{"formula": "CO2", "sg": "Fm-3m", "xc": "BEEF-vdW", "formation energy per atom [eV per atom]": 2.31}
{"formula": "Pt2Si3", "sg": "No. 194", "case": "ε_[11-20] = +0.5%, uniaxial", "xc": "DFT (r2SCAN)", "reflectance R at λ = 589 nm [%]": 44.06, "index of refraction at 589 nm": 2.697, "extinction coefficient at 589 nm": 2.370, "index of refraction at 193 nm": 1.998, "extinction coefficient at 193 nm": 1.879}